First-principles data

- Sr2AlO3H [I4mm, No. 107], under 6 GPa pressure: HSE06+BSE binding energy of the lowest direct exciton 0.620 eV, energy of the lowest bright exciton 5.383 eV, refractive index at 589 nm with excitons 2.029
- KB2BiO6 [R-3, No. 148], at the lattice parameters of KB2SbO6: HSE06+BSE binding energy of the lowest direct exciton 1.393 eV, energy of the lowest bright exciton 2.807 eV, refractive index at 589 nm with excitons 2.105
- MgCN2 [I-42d, No. 122]: HSE06+BSE binding energy of the lowest direct exciton 1.490 eV, energy of the lowest bright exciton 4.539 eV, refractive index at 589 nm with excitons 1.785
- ordered In0.5Al0.5MoO4 [P-3m1, No. 164], +1% isotropic strain within the (0001) plane: HSE06+BSE binding energy of the lowest direct exciton 1.124 eV, energy of the lowest bright exciton 3.127 eV, refractive index at 589 nm with excitons 2.167
- AgScMnCl6 [P312, No. 149]: HSE06+BSE binding energy of the lowest direct exciton 0.971 eV, energy of the lowest bright exciton 3.247 eV, refractive index at 589 nm with excitons 1.961
- dreyerite (BiVO4): HSE06+BSE binding energy of the lowest direct exciton 0.470 eV, energy of the lowest bright exciton 3.265 eV, refractive index at 589 nm with excitons 2.470; vs experiment: BiVO4 (phase not stated): refractive index 2.45 (at 670 nm, mean index)
- AlAsO4 [P21, No. 4], at the lattice parameters of AlPO4: HSE06+BSE binding energy of the lowest direct exciton 1.752 eV, refractive index at 589 nm with excitons 1.612; vs experiment: unstrained AlAsO4 (trigonal, P3121): refractive index 1.596 (at 589.6 nm)
- Fr2AgGaF6 [Fm-3m, No. 225], +0.75% isotropic strain within the (111) plane: HSE06+BSE binding energy of the lowest direct exciton 2.261 eV
- K2H2Te [C2/c, No. 15]: HSE06+BSE binding energy of the lowest direct exciton 0.907 eV, energy of the lowest bright exciton 3.224 eV, refractive index at 589 nm with excitons 2.300
- ordered LiTa0.5Nb0.5O3 [P1, No. 1]: HSE06+BSE binding energy of the lowest direct exciton 1.239 eV, energy of the lowest bright exciton 4.194 eV, refractive index at 589 nm with excitons 2.120
- Sr2LuBiO6 [C2/m, No. 12]: HSE06+BSE (remark: doubtful) binding energy of the lowest direct exciton 0.696 eV, refractive index at 589 nm with excitons 2.185
- Ba2SrF6 [Immm, No. 71]: HSE06+BSE binding energy of the lowest direct exciton 1.137 eV, energy of the lowest bright exciton 7.668 eV, refractive index at 589 nm with excitons 1.554
- ZrSnO4 [C2/c, No. 15]: HSE06+BSE binding energy of the lowest direct exciton 0.408 eV, energy of the lowest bright exciton 4.838 eV, refractive index at 589 nm with excitons 2.240
- LiAg2BiCl6 [R3, No. 146]: HSE06+BSE binding energy of the lowest direct exciton 0.883 eV, energy of the lowest bright exciton 3.479 eV, refractive index at 589 nm with excitons 2.165
- SrY2F8 [C2/m]: HSE06+BSE binding energy of the lowest direct exciton 1.690 eV, energy of the lowest bright exciton 7.793 eV, refractive index at 589 nm with excitons 1.634
- w-BN [P63mc, No. 186], uniaxial [1-100] strain of +1.2%: HSE06+BSE binding energy of the lowest direct exciton 0.521 eV, refractive index at 589 nm with excitons 2.196; vs experiment: unstrained BN (hBN, P63/mmc): exciton binding energy 149 meV (single crystal, optical absorption and cathodoluminescence); unstrained BN (zinc blende, F-43m): refractive index 2.1 (300 K, infrared)